Computed values

compound; case; method; remark; result
model 2 of an O vacancy with added 2 H near the a-SiO2/a-InGaZnO4 interface; 0.5 Å into the amorphous SiO2 from interface 2; HSE06; "one site in one model; includes a wider rearrangement of the stack; not checked against measurements"; "binding energy against dissociation into 2 free H atoms (positive = bound), with charge +2 conserved 6.65 eV; binding energy against dissociation into 2 free H atoms (positive = bound), at E_F = E_C of amorphous InGaZnO4 6.60 eV"
O vacancy decorated with 2 H atoms near the amorphous Al2O3/amorphous InGaZnO4 interface; 0.2 Å into the amorphous InGaZnO4 from interface 1; r²SCAN; "one site in one model; a lower structure may be missing; the passivant doesn't stay bonded at the defect; an unsure charge correction; its depth differs with its charge; not checked against measurements"; "−ΔE for the capture of 2 free H atoms, E_F at the VBM of a-InGaZnO4 8.44 eV; energy required to remove 2 H as free atoms, with E_F at the mid-gap of amorphous InGaZnO4 6.93 eV"